Calculated properties

La5P4As (Immm), (100) surface, 8.5 Å film
functional: SevenNet-l3i5 (machine-learned potential)
specific surface energy: 1.09 J/m2

(10-10) NaIrS2 surface (P-3m1, No. 164), 6.3 Å film
functional: r²SCAN
specific surface energy: 0.91 J/m2

(100) BaLaSi2 surface (Cmcm, No. 63), 4.6 Å film
functional: r²SCAN
specific surface energy: 0.90 J/m2

(010) CoPt2Ni3 surface (Cm, No. 8), 6.6 Å film
functional: MACE-MPA-0 (machine-learned potential)
specific surface energy: 2.14 J/m2

Au5Cu2 (C2/c), (001) surface, 3.6 Å film
functional: r2SCAN+SOC
remark: doubtful: it includes the strain energy of another functional's geometry
specific surface energy: 1.24 J/m2

(11-20) Ba2Pd6GeAs surface (R-3m, No. 166), 13.3 Å film
functional: HSE
remark: doubtful: it includes the strain energy of another functional's geometry
specific surface energy: 0.82 J/m2

(101) Ag9Cu surface (P4/m, No. 83), 13.5 Å film
functional: MEAM (force field)
specific surface energy: 1.00 J/m2

UCoSn (P-62m), (10-10) surface, 12.0 Å film
functional: r²SCAN
remark: doubtful: it includes the strain energy of another functional's geometry
specific surface energy: 1.39 J/m2

RuAl6Si2 (P-62m), (10-10) surface, 5.8 Å film
functional: r²SCAN
specific surface energy: 0.91 J/m2

(100) MgCu5 surface (C2/m, No. 12), 11.6 Å film
functional: HSE
remark: doubtful: it includes the strain energy of another functional's geometry
specific surface energy: 1.52 J/m2

MnSbTe (P21/c), (001) surface, 11.8 Å film
functional: GGA-PBEsol
specific surface energy: 0.73 J/m2

(110) Ti4Rh5Al surface (P4/mmm, No. 123), 8.2 Å film
functional: r2SCAN+SOC
remark: doubtful: it includes the strain energy of another functional's geometry
specific surface energy: 2.10 J/m2

(11-20) Ti2Ru3Sb2 surface (R3m, No. 160), 6.5 Å film
functional: GGA-PBEsol
specific surface energy: 1.91 J/m2

(11-20) TiPt3Si6 surface (P3m1, No. 156), 7.6 Å film
functional: MACE-MPA-0 (machine-learned potential)
specific surface energy: 1.21 J/m2

(110) Cs5H4Br surface (C2/m, No. 12), 13.0 Å film
functional: PET-OMat-S (machine-learned potential)
specific surface energy: 0.17 J/m2

(11-20) Pt2SnBi surface (P-6m2, No. 187), 6.4 Å film
functional: SevenNet-l3i5 (machine-learned potential)
specific surface energy: 0.58 J/m2

(100) HfNbAg surface (P4/nmm, No. 129), 8.5 Å film
functional: HSEsol+SOC
remark: doubtful: it includes the strain energy of another functional's geometry
specific surface energy: 2.14 J/m2

(010) Au6Ag5Sn surface (C2/m, No. 12), 8.7 Å film
functional: HSE
remark: doubtful: it includes the strain energy of another functional's geometry
specific surface energy: 0.91 J/m2

(100) In4Sn surface (P4/nbm, No. 125), 12.9 Å film
functional: DFT-LDA
remark: doubtful: it includes the strain energy of another functional's geometry
specific surface energy: 0.69 J/m2

(001) Y2FeC2 surface (C2/m, No. 12), 5.6 Å film
functional: MACE-MPA-0 (machine-learned potential)
specific surface energy: 1.70 J/m2

Y2RuNi (P4/mmm), (110) surface, 11.9 Å film
functional: SevenNet-0 (machine-learned potential)
specific surface energy: 1.09 J/m2

(001) AgIn4 surface (I4/m, No. 87), 9.8 Å film
functional: HISS
remark: doubtful: it includes the strain energy of another functional's geometry
specific surface energy: 0.34 J/m2

LaFe2Si (R3m), (11-20) surface, 7.8 Å film
functional: mBEEF
remark: doubtful: it includes the strain energy of another functional's geometry
specific surface energy: 1.37 J/m2

Ru3RhPt2 (P3m1), (11-20) surface, 6.8 Å film
functional: PET-MAD-S 1.6 (machine-learned potential)
specific surface energy: 2.79 J/m2

Mg2Si (P-62m), (10-10) surface, 18.2 Å film
functional: r2SCAN+rVV10
remark: doubtful: it includes the strain energy of another functional's geometry
specific surface energy: 1.04 J/m2

(110) Bi3Te2Se2 surface (C2/m, No. 12), 12.5 Å film
functional: BEEF-vdW
remark: doubtful: it includes the strain energy of another functional's geometry
specific surface energy: 0.29 J/m2

(101) Co2PtNi2Al5 surface (P4/mmm, No. 123), 8.3 Å film
functional: SevenNet-l3i5 (machine-learned potential)
specific surface energy: 1.91 J/m2

(110) Ta3Nb4Mn surface (P4/mmm, No. 123), 6.8 Å film
functional: SevenNet-0 (machine-learned potential)
specific surface energy: 2.39 J/m2

(010) Sr2InNbO6 surface (P2_1/c, No. 14), 5.8 Å film
functional: r²SCAN
specific surface energy: 1.10 J/m2

(110) Zr2NbAu surface (P4/mmm, No. 123), 9.7 Å film
functional: DFT-LDA
remark: doubtful: it includes the strain energy of another functional's geometry
specific surface energy: 1.91 J/m2

In3Al2P4Sb (R3m), (11-20) surface, 6.2 Å film
functional: r²SCAN
specific surface energy: 0.75 J/m2

(110) tetragonal cerium dicarbide surface (I4/mmm, No. 139), 15.7 Å film
functional: r²SCAN
specific surface energy: 0.82 J/m2